Formula	Space group	Method	Result	measured
GeSe₂	P-3m1	PBE+D3(BJ)	density 5.736 g/cm³; mean NN distance 2.574 angstrom; a-axis length 3.601 angstrom; unit cell dimension c 5.943 angstrom; average of the 6 shortest interatomic distances from the Ge site 2.574 angstrom	GeSe2 (layered, α-GeS2 type, P21/c): density = 4.39 g/cm³
MgPbSe₂	R3m	DFT-LDA	density 5.314 g/cm³; mean NN distance 2.626 angstrom; a-axis length 4.205 angstrom; unit cell dimension c 23.84 angstrom; average of the 4 shortest interatomic distances from the Pb site 2.909 angstrom	-
RuCoAl₂	P4/mmm	GGA-PBEsol	density 7.221 g/cm³; mean NN distance 2.519 angstrom; a-axis length 4.089 angstrom; unit cell dimension c 2.943 angstrom; average of the 8 shortest interatomic distances from the Co site 2.519 angstrom	-
CdAlTlTe4	I-4	r²SCAN	density 5.816 g/cm³; mean NN distance 2.705 angstrom; a-axis length 6.224 angstrom; unit cell dimension c 12.59 angstrom; average of the 4 shortest interatomic distances from the Tl site 2.898 angstrom	-